DFT results

| compound | case | theory | remark | ΔE_rxn (separated reactants → adsorbed products, surface annealed) [eV] |
|---|---|---|---|---|
| Mo(110)-(2×1)-O (0.5 ML, threefold hollow sites) | reaction BuSH → SBu* + H* (by S-H scission, on the surface's metal atoms; BuSH = butanethiol), 1.12 nm² supercell | rev-vdW-DF2//r2SCAN+rVV10 | not checked against measurements | -2.28 |